First-principles data

formula & space group & method & result \\
\hline
GaAl3N3P & Amm2 & hybrid DFT (HSE06) & theoretical band-gap energy 0.4 eV \\
Ag2SrTe2 & P-3m1, No. 164 & DFT-LDA & average volume per atom 27 A^3/atom \\
Ca3Se4Sn & P4/mmm, No. 123 & DFT (PBEsol) & average volume per atom 26 A^3/atom \\
Al4Cu2IrRu & P3m1, No. 156 & PET-OMat-S (machine-learned potential) & average volume per atom 15 A^3/atom \\